DFT (PBE) predicts that ZrAlCSi [P4/mmm] has an electronic DOS in a window of about ±0.2 eV centered on the Fermi energy of 0.524 states/eV per atom and an average Fermi velocity of 5.628 10⁵ m/s.